Task: estimate the HSE06 result for a V_Mg center in tetragonal Zn2CdMgTe4 (I-42m) (remark: further charges may be stable).
Answer: charge-state transition level (2+/0) referenced to the VBM 0.22 eV, charge-state transition level (2+/0) under the CBM 2.02 eV, charge-state transition level (0/2-) referenced to the VBM 0.71 eV and charge-state transition level (0/2-) under the CBM 1.53 eV

Task: estimate the HSE06 result for a C_O center in orthorhombic calcium diselenite (Pbca) (8c site (0.21, 0.21, 0.01)) (remark: further charges may be stable).
Answer: charge-state transition level (4+/2+) referenced to the VBM 1.13 eV, charge-state transition level (4+/2+) under the CBM 3.78 eV, charge-state transition level (2+/+) referenced to the VBM 1.60 eV, charge-state transition level (2+/+) under the CBM 3.30 eV, charge-state transition level (+/0) referenced to the VBM 1.85 eV and charge-state transition level (+/0) under the CBM 3.05 eV

Task: estimate the DD-RSH-CAM result for an I_Se center in monoclinic InSbSe (Cm) (on the 2a site, fractional coordinates 0.89, 0, 0.22) (remark: further charges may be stable).
Answer: charge-state transition level (+/-) referenced to the VBM 1.55 eV and charge-state transition level (+/-) under the CBM 0.22 eV

Q: What does r2SCAN+rVV10 with HSE06 band edges give for a Cl_O center in tetragonal tungsten oxytetrafluoride (I4) (remark: further charges may be stable)?
A: The charge-state transition level (+/0) referenced to the VBM is 3.58 eV and the charge-state transition level (+/0) under the CBM is 2.70 eV.

Q: What does HSE06 give for Zn on Se's site in ZnBe3Se4 (P-43m)?
A: The charge-state transition level (2+/+) referenced to the VBM is 1.48 eV, the charge-state transition level (2+/+) under the CBM is 2.08 eV, the charge-state transition level (+/0) referenced to the VBM is 2.14 eV, the charge-state transition level (+/0) under the CBM is 1.42 eV, the charge-state transition level (0/-) referenced to the VBM is 2.47 eV and the charge-state transition level (0/-) under the CBM is 1.09 eV.

Q: What does HSE06 give for a Nb_Mo center in majindeite (Mo3Mg2O8)?
A: The charge-state transition level (+/0) referenced to the VBM is 0.71 eV, the charge-state transition level (+/0) under the CBM is 1.20 eV, the charge-state transition level (0/-) referenced to the VBM is 1.41 eV and the charge-state transition level (0/-) under the CBM is 0.49 eV.

Q: What does HSE06 give for a Ni_Zn center in orthorhombic GaZn2O2N (Cmc21) (remark: further charges may be stable)?
A: The charge-state transition level (+/0) referenced to the VBM is 0.69 eV and the charge-state transition level (+/0) under the CBM is 1.95 eV.

Task: estimate the r2SCAN+rVV10 with HSE06 band edges result for a V_Hg center in tetragonal ZnHgMg2Se4 (I-42m).
Answer: charge-state transition level (-/2-) referenced to the VBM 1.32 eV and charge-state transition level (-/2-) under the CBM 0.81 eV

Task: estimate the DD-RSH-CAM result for a V_Ag center in tetragonal AlCd2AgTe4 (I-42m).
Answer: charge-state transition level (0/-) referenced to the VBM 0.06 eV and charge-state transition level (0/-) under the CBM 2.17 eV

Q: What does r2SCAN with HSE06 band edges give for S on O's site in Ge3O4 (P42/mbc) (site 8g at 0.33 0.83 0.25) (remark: further charges may be stable)?
A: The charge-state transition level (+/0) referenced to the VBM is 0.51 eV and the charge-state transition level (+/0) under the CBM is 2.67 eV.

Q: What does r2SCAN with HSE06 band edges give for a N_S center in rhombohedral ZnMgSeS (R3m) (remark: further charges may be stable)?
A: The charge-state transition level (0/-) referenced to the VBM is 0.54 eV and the charge-state transition level (0/-) under the CBM is 2.48 eV.

Q: What does r2SCAN with HSE06 band edges give for a Pd_Bi center in orthorhombic PdCuBiSe3 (P212121) (remark: further charges may be stable)?
A: The charge-state transition level (0/-) referenced to the VBM is 0.84 eV and the charge-state transition level (0/-) under the CBM is 0.16 eV.

Task: estimate the r2SCAN with HSE06 band edges result for interstitial H in Mg2SnSiP4 (I-4).
Answer: charge-state transition level (+/-) referenced to the VBM 1.59 eV and charge-state transition level (+/-) under the CBM 0.75 eV

Task: estimate the HSE06 result for a Tm_Mg center in rhombohedral magnesium orthovanadate (R-3m) (remark: 4f levels left out).
Answer: charge-state transition level (+/0) referenced to the VBM 4.20 eV and charge-state transition level (+/0) under the CBM 0.77 eV

Task: estimate the HSE06 result for a Sb_Ge center in monoclinic Cd2Ge2As3P (C2).
Answer: charge-state transition level (+/0) referenced to the VBM 0.82 eV and charge-state transition level (+/0) under the CBM 0.00 eV

Task: estimate the DD-RSH-CAM result for a Cd_Zn center in orthorhombic ZnCd2O3 (Imm2) (remark: further charges may be stable).
Answer: charge-state transition level (2+/0) referenced to the VBM 0.05 eV and charge-state transition level (2+/0) under the CBM 1.73 eV

Q: What does r2SCAN with HSE06 band edges give for a Ru_i center in hexagonal RuMg2LiH7 (P63/mmc)?
A: The charge-state transition level (3-/4-) referenced to the VBM is 4.09 eV and the charge-state transition level (3-/4-) under the CBM is 0.45 eV.

Q: What does HSE06 give for Ba on Cu's site in BaCu2GeS4 (P3121)?
A: The charge-state transition level (+/-) referenced to the VBM is 1.90 eV and the charge-state transition level (+/-) under the CBM is 0.48 eV.

Q: What does r2SCAN with HSE06 band edges give for a V_Hf center in orthorhombic SnHfO4 (Cmmm)?
A: The charge-state transition level (3-/4-) referenced to the VBM is 2.19 eV and the charge-state transition level (3-/4-) under the CBM is 1.92 eV.

Q: What does HSE06 give for a V_O center in monoclinic Ba2Sc2B4O11 (C2/c) (Wyckoff position 8f (0.01, 0.22, 1.0)) (remark: further charges may be stable)?
A: The charge-state transition level (2+/0) referenced to the VBM is 3.64 eV and the charge-state transition level (2+/0) under the CBM is 1.67 eV.

Task: estimate the HSE06 result for a N_O center in α-quartz-type aluminum phosphate (6c site (0.16, 0.74, 0.78)).
Answer: charge-state transition level (+/0) referenced to the VBM 1.34 eV, charge-state transition level (+/0) under the CBM 6.37 eV, charge-state transition level (0/-) referenced to the VBM 3.66 eV and charge-state transition level (0/-) under the CBM 4.05 eV

Task: estimate the r2SCAN with HSE06 band edges result for Ba on Rb's site in Rb2PdF6 (Fm-3m) (remark: further charges may be stable; Its formation energy is below zero at every Fermi level, so either the crystal takes up this defect in bulk, or a competing phase that would limit it isn't listed).
Answer: charge-state transition level (+/0) referenced to the VBM 2.25 eV and charge-state transition level (+/0) under the CBM 2.36 eV

Q: What does HSE06 give for a Ge_Sn center in monoclinic SnGeS3 (P21/c)?
A: The charge-state transition level (0/2-) referenced to the VBM is 1.54 eV and the charge-state transition level (0/2-) under the CBM is 0.62 eV.

Q: What does HSE06 give for a V_Hg center in rhombohedral Cd3HgCl8 (R-3m)?
A: The charge-state transition level (+/0) referenced to the VBM is 0.31 eV, the charge-state transition level (+/0) under the CBM is 3.47 eV, the charge-state transition level (0/2-) referenced to the VBM is 1.46 eV and the charge-state transition level (0/2-) under the CBM is 2.32 eV.